Relaxed structures from a DFT study of BN (P63/mmc); layered hexagonal structure, in tension along [2-1-10]

They can include metastable forms, forms that only their symmetry keeps from distorting, and reference structures, such as a clean host or a free molecule. Many lattices were held, and may come from another functional.

The crystal (BN), relaxed in r2SCAN+rVV10 with its tensile strain held at 1% and its other strains free:
{"group": "Cmcm", "cell": {"a": 2.524, "b": 4.319, "c": 6.525}, "sites": [["B", "4c", 0, 0.1645, 0.75], ["N", "4c", 0, 0.1696, 0.25]]}

The crystal (BN), relaxed in r2SCAN+rVV10 with its tensile strain held at 2.5% and its other strains free:
{"group": "Cmcm", "cell": {"a": 2.562, "b": 4.306, "c": 6.523}, "sites": [["B", "4c", 0, 0.1622, 0.25], ["N", "4c", 0, 0.173, 0.75]]}

The crystal (BN), relaxed in r2SCAN+rVV10 with its tensile strain held at 5% and its other strains free:
{"group": "Cmcm", "cell": {"a": 2.624, "b": 4.286, "c": 6.501}, "sites": [["B", "4c", 0, 0.1543, 0.25], ["N", "4c", 0, 0.1824, 0.75]]}

The crystal (BN), relaxed in r2SCAN+rVV10 with its tensile strain held at 7.5% and its other strains free:
{"group": "Cmcm", "cell": {"a": 2.687, "b": 4.265, "c": 6.529}, "sites": [["B", "4c", 0, 0.1519, 0.75], ["N", "4c", 0, 0.1858, 0.25]]}

The crystal (BN), relaxed in r2SCAN+rVV10 with its tensile strain held at 10% and its other strains free:
{"group": "Cmcm", "cell": {"a": 2.749, "b": 4.247, "c": 6.52}, "sites": [["B", "4c", 0, 0.146, 0.25], ["N", "4c", 0, 0.1922, 0.75]]}

The crystal (BN), relaxed in r2SCAN+rVV10 with its tensile strain held at 12.5% and its other strains free:
{"group": "Cmcm", "cell": {"a": 2.812, "b": 4.229, "c": 6.481}, "sites": [["B", "4c", 0, 0.1419, 0.75], ["N", "4c", 0, 0.197, 0.25]]}

The crystal (BN), relaxed in r2SCAN+rVV10 with its tensile strain held at 15% and its other strains free:
{"group": "Cmcm", "cell": {"a": 2.874, "b": 4.214, "c": 6.43}, "sites": [["B", "4c", 0, 0.1253, 0.75], ["N", "4c", 0, 0.2138, 0.25]]}

The crystal (BN), relaxed in r2SCAN+rVV10 with its tensile strain held at 17.5% and its other strains free:
{"group": "Cmcm", "cell": {"a": 2.936, "b": 4.199, "c": 6.347}, "sites": [["B", "4c", 0, 0.1305, 0.75], ["N", "4c", 0, 0.2085, 0.25]]}

The crystal (BN), relaxed in r2SCAN+rVV10 with its tensile strain held at 20% and its other strains free:
{"group": "Cmcm", "cell": {"a": 2.999, "b": 4.189, "c": 6.335}, "sites": [["B", "4c", 0, 0.116, 0.75], ["N", "4c", 0, 0.2223, 0.25]]}

The crystal (BN), relaxed in r2SCAN+rVV10 with its tensile strain held at 18.75% and its other strains free:
{"group": "Cmcm", "cell": {"a": 2.968, "b": 4.196, "c": 6.377}, "sites": [["B", "4c", 0, 0.1091, 0.75], ["N", "4c", 0, 0.2294, 0.25]]}

The crystal (BN), relaxed in r2SCAN+rVV10 with its tensile strain held at 22.5% and its other strains free:
{"group": "Cmcm", "cell": {"a": 3.061, "b": 4.178, "c": 6.263}, "sites": [["B", "4c", 0, 0.1161, 0.25], ["N", "4c", 0, 0.2214, 0.75]]}

The crystal (BN), relaxed in r2SCAN+rVV10 with its tensile strain held at 25% and its other strains free:
{"group": "Cmcm", "cell": {"a": 3.124, "b": 4.168, "c": 6.22}, "sites": [["B", "4c", 0, 0.1034, 0.75], ["N", "4c", 0, 0.2333, 0.25]]}

The crystal (BN), relaxed in r2SCAN+rVV10 with its tensile strain held at 27.5% and its other strains free:
{"group": "Cmcm", "cell": {"a": 3.186, "b": 4.16, "c": 6.142}, "sites": [["B", "4c", 0, 0.0956, 0.75], ["N", "4c", 0, 0.2402, 0.25]]}

The crystal (BN), relaxed in r2SCAN+rVV10 with its tensile strain held at 30% and its other strains free:
{"group": "Cmcm", "cell": {"a": 3.249, "b": 4.152, "c": 6.07}, "sites": [["B", "4c", 0, 0.092, 0.75], ["N", "4c", 0, 0.2429, 0.25]]}

The crystal (BN), relaxed in r2SCAN+rVV10 with its tensile strain held at 32.5% and its other strains free:
{"group": "Cmcm", "cell": {"a": 3.311, "b": 4.145, "c": 5.962}, "sites": [["B", "4c", 0, 0.0944, 0.75], ["N", "4c", 0, 0.2398, 0.25]]}

The crystal (BN), relaxed in r2SCAN+rVV10 with its tensile strain held at 35% and its other strains free:
{"group": "Cmcm", "cell": {"a": 3.374, "b": 4.139, "c": 5.83}, "sites": [["B", "4c", 0, 0.0849, 0.75], ["N", "4c", 0, 0.2487, 0.25]]}

The crystal (BN), relaxed in r2SCAN+rVV10 with its tensile strain held at 40% and its other strains free:
{"group": "Cmcm", "cell": {"a": 3.499, "b": 4.122, "c": 5.548}, "sites": [["B", "4c", 0, 0.0805, 0.75], ["N", "4c", 0, 0.2526, 0.25]]}

The crystal (BN), relaxed in r2SCAN+rVV10 with its tensile strain held at 37.5% and its other strains free:
{"group": "Cmcm", "cell": {"a": 3.436, "b": 4.132, "c": 5.689}, "sites": [["B", "4c", 0, 0.0861, 0.75], ["N", "4c", 0, 0.2472, 0.25]]}

The crystal (BN), relaxed in rev-vdW-DF2 with its tensile strain held at 1% and its other strains free:
{"group": "Cmcm", "cell": {"a": 2.536, "b": 4.339, "c": 6.54}, "sites": [["B", "4c", 0, 0.164, 0.75], ["N", "4c", 0, 0.1701, 0.25]]}

The crystal (BN), relaxed in rev-vdW-DF2 with its tensile strain held at 2.5% and its other strains free:
{"group": "Cmcm", "cell": {"a": 2.574, "b": 4.325, "c": 6.535}, "sites": [["B", "4c", 0, 0.1617, 0.75], ["N", "4c", 0, 0.1736, 0.25]]}

The crystal (BN), relaxed in rev-vdW-DF2 with its tensile strain held at 5% and its other strains free:
{"group": "Cmcm", "cell": {"a": 2.636, "b": 4.304, "c": 6.532}, "sites": [["B", "4c", 0, 0.1556, 0.25], ["N", "4c", 0, 0.1813, 0.75]]}

The crystal (BN), relaxed in rev-vdW-DF2 with its tensile strain held at 7.5% and its other strains free:
{"group": "Cmcm", "cell": {"a": 2.699, "b": 4.283, "c": 6.487}, "sites": [["B", "4c", 0, 0.3517, 0.75], ["N", "4c", 0, 0.3104, 0.25]]}

The crystal (BN), relaxed in rev-vdW-DF2 with its tensile strain held at 10% and its other strains free:
{"group": "Cmcm", "cell": {"a": 2.762, "b": 4.264, "c": 6.526}, "sites": [["B", "4c", 0, 0.3565, 0.75], ["N", "4c", 0, 0.305, 0.25]]}

The crystal (BN), relaxed in rev-vdW-DF2 with its tensile strain held at 12.5% and its other strains free:
{"group": "Cmcm", "cell": {"a": 2.825, "b": 4.247, "c": 6.531}, "sites": [["B", "4c", 0, 0.1382, 0.75], ["N", "4c", 0, 0.2006, 0.25]]}

The crystal (BN), relaxed in rev-vdW-DF2 with its tensile strain held at 15% and its other strains free:
{"group": "Cmcm", "cell": {"a": 2.887, "b": 4.232, "c": 6.417}, "sites": [["B", "4c", 0, 0.3695, 0.25], ["N", "4c", 0, 0.2915, 0.75]]}

The crystal (BN), relaxed in rev-vdW-DF2 with its tensile strain held at 17.5% and its other strains free:
{"group": "Cmcm", "cell": {"a": 2.95, "b": 4.218, "c": 6.304}, "sites": [["B", "4c", 0, 0.1202, 0.25], ["N", "4c", 0, 0.2185, 0.75]]}

The crystal (BN), relaxed in rev-vdW-DF2 with its tensile strain held at 20% and its other strains free:
{"group": "Cmcm", "cell": {"a": 3.013, "b": 4.205, "c": 6.308}, "sites": [["B", "4c", 0, 0.1103, 0.75], ["N", "4c", 0, 0.2281, 0.25]]}

The crystal (BN), relaxed in rev-vdW-DF2 with its tensile strain held at 22.5% and its other strains free:
{"group": "Cmcm", "cell": {"a": 3.076, "b": 4.192, "c": 6.234}, "sites": [["B", "4c", 0, 0.1073, 0.75], ["N", "4c", 0, 0.2307, 0.25]]}

The crystal (BN), relaxed in rev-vdW-DF2 with its tensile strain held at 25% and its other strains free:
{"group": "Cmcm", "cell": {"a": 3.138, "b": 4.181, "c": 6.167}, "sites": [["B", "4c", 0, 0.1076, 0.25], ["N", "4c", 0, 0.2297, 0.75]]}

The crystal (BN), relaxed in rev-vdW-DF2 with its tensile strain held at 27.5% and its other strains free:
{"group": "Cmcm", "cell": {"a": 3.201, "b": 4.174, "c": 6.065}, "sites": [["B", "4c", 0, 0.0962, 0.25], ["N", "4c", 0, 0.2402, 0.75]]}

The crystal (BN), relaxed in rev-vdW-DF2 with its tensile strain held at 30% and its other strains free:
{"group": "Cmcm", "cell": {"a": 3.264, "b": 4.166, "c": 5.988}, "sites": [["B", "4c", 0, 0.3981, 0.75], ["N", "4c", 0, 0.2663, 0.25]]}

The crystal (BN), relaxed in rev-vdW-DF2 with its tensile strain held at 32.5% and its other strains free:
{"group": "Cmcm", "cell": {"a": 3.327, "b": 4.158, "c": 5.868}, "sites": [["B", "4c", 0, 0.0899, 0.25], ["N", "4c", 0, 0.2451, 0.75]]}

The crystal (BN), relaxed in rev-vdW-DF2 with its tensile strain held at 31.25% and its other strains free:
{"group": "Cmcm", "cell": {"a": 3.295, "b": 4.162, "c": 5.897}, "sites": [["B", "4c", 0, 0.0933, 0.75], ["N", "4c", 0, 0.2421, 0.25]]}

The crystal (BN), relaxed in rev-vdW-DF2 with its tensile strain held at 37.5% and its other strains free:
{"group": "Cmcm", "cell": {"a": 3.452, "b": 4.144, "c": 5.544}, "sites": [["B", "4c", 0, 0.0825, 0.25], ["N", "4c", 0, 0.2523, 0.75]]}

The crystal (BN), relaxed in rev-vdW-DF2 with its tensile strain held at 35% and its other strains free:
{"group": "Cmcm", "cell": {"a": 3.39, "b": 4.153, "c": 5.693}, "sites": [["B", "4c", 0, 0.0886, 0.25], ["N", "4c", 0, 0.246, 0.75]]}

The crystal (BN), relaxed in optB88-vdW with its tensile strain held at 1% and its other strains free:
{"group": "Cmcm", "cell": {"a": 2.536, "b": 4.34, "c": 6.587}, "sites": [["B", "4c", 0, 0.1642, 0.25], ["N", "4c", 0, 0.1699, 0.75]]}

The crystal (BN), relaxed in optB88-vdW with its tensile strain held at 2.5% and its other strains free:
{"group": "Cmcm", "cell": {"a": 2.574, "b": 4.326, "c": 6.58}, "sites": [["B", "4c", 0, 0.162, 0.75], ["N", "4c", 0, 0.1732, 0.25]]}

The crystal (BN), relaxed in optB88-vdW with its tensile strain held at 5% and its other strains free:
{"group": "Cmcm", "cell": {"a": 2.637, "b": 4.305, "c": 6.545}, "sites": [["B", "4c", 0, 0.1559, 0.25], ["N", "4c", 0, 0.1807, 0.75]]}

The crystal (BN), relaxed in optB88-vdW with its tensile strain held at 7.5% and its other strains free:
{"group": "Cmcm", "cell": {"a": 2.699, "b": 4.285, "c": 6.54}, "sites": [["B", "4c", 0, 0.1499, 0.25], ["N", "4c", 0, 0.1876, 0.75]]}

The crystal (BN), relaxed in optB88-vdW with its tensile strain held at 10% and its other strains free:
{"group": "Cmcm", "cell": {"a": 2.762, "b": 4.267, "c": 6.54}, "sites": [["B", "4c", 0, 0.1424, 0.75], ["N", "4c", 0, 0.1957, 0.25]]}

The crystal (BN), relaxed in optB88-vdW with its tensile strain held at 12.5% and its other strains free:
{"group": "Cmcm", "cell": {"a": 2.825, "b": 4.25, "c": 6.512}, "sites": [["B", "4c", 0, 0.1365, 0.75], ["N", "4c", 0, 0.2018, 0.25]]}

The crystal (BN), relaxed in optB88-vdW with its tensile strain held at 15% and its other strains free:
{"group": "Cmcm", "cell": {"a": 2.888, "b": 4.236, "c": 6.478}, "sites": [["B", "4c", 0, 0.1293, 0.75], ["N", "4c", 0, 0.209, 0.25]]}

The crystal (BN), relaxed in optB88-vdW with its tensile strain held at 17.5% and its other strains free:
{"group": "Cmcm", "cell": {"a": 2.951, "b": 4.222, "c": 6.438}, "sites": [["B", "4c", 0, 0.127, 0.75], ["N", "4c", 0, 0.211, 0.25]]}

The crystal (BN), relaxed in optB88-vdW with its tensile strain held at 20% and its other strains free:
{"group": "Cmcm", "cell": {"a": 3.013, "b": 4.21, "c": 6.396}, "sites": [["B", "4c", 0, 0.119, 0.75], ["N", "4c", 0, 0.2184, 0.25]]}

The crystal (BN), relaxed in optB88-vdW with its tensile strain held at 22.5% and its other strains free:
{"group": "Cmcm", "cell": {"a": 3.076, "b": 4.199, "c": 6.347}, "sites": [["B", "4c", 0, 0.1147, 0.25], ["N", "4c", 0, 0.2221, 0.75]]}

The crystal (BN), relaxed in optB88-vdW with its tensile strain held at 25% and its other strains free:
{"group": "Cmcm", "cell": {"a": 3.139, "b": 4.188, "c": 6.285}, "sites": [["B", "4c", 0, 0.1052, 0.75], ["N", "4c", 0, 0.2309, 0.25]]}

The crystal (BN), relaxed in optB88-vdW with its tensile strain held at 27.5% and its other strains free:
{"group": "Cmcm", "cell": {"a": 3.202, "b": 4.181, "c": 6.198}, "sites": [["B", "4c", 0, 0.1036, 0.75], ["N", "4c", 0, 0.2315, 0.25]]}

The crystal (BN), relaxed in optB88-vdW with its tensile strain held at 30% and its other strains free:
{"group": "Cmcm", "cell": {"a": 3.264, "b": 4.176, "c": 6.129}, "sites": [["B", "4c", 0, 0.1017, 0.75], ["N", "4c", 0, 0.2324, 0.25]]}

The crystal (BN), relaxed in optB88-vdW with its tensile strain held at 32.5% and its other strains free:
{"group": "Cmcm", "cell": {"a": 3.327, "b": 4.169, "c": 6.063}, "sites": [["B", "4c", 0, 0.0916, 0.75], ["N", "4c", 0, 0.2415, 0.25]]}

The crystal (BN), relaxed in optB88-vdW with its tensile strain held at 37.5% and its other strains free:
{"group": "Cmcm", "cell": {"a": 3.453, "b": 4.155, "c": 5.836}, "sites": [["B", "4c", 0, 0.0847, 0.75], ["N", "4c", 0, 0.2474, 0.25]]}

The crystal (BN), relaxed in optB88-vdW with its tensile strain held at 40% and its other strains free:
{"group": "Cmcm", "cell": {"a": 3.516, "b": 4.147, "c": 5.683}, "sites": [["B", "4c", 0, 0.0874, 0.75], ["N", "4c", 0, 0.2448, 0.25]]}

The crystal (BN), relaxed in optB88-vdW with its tensile strain held at 42.5% and its other strains free:
{"group": "Cmcm", "cell": {"a": 3.578, "b": 4.138, "c": 5.518}, "sites": [["B", "4c", 0, 0.0794, 0.75], ["N", "4c", 0, 0.2527, 0.25]]}

The crystal (BN), relaxed in optB88-vdW with its tensile strain held at 35% and its other strains free:
{"group": "Cmcm", "cell": {"a": 3.39, "b": 4.165, "c": 5.939}, "sites": [["B", "4c", 0, 0.0865, 0.75], ["N", "4c", 0, 0.246, 0.25]]}
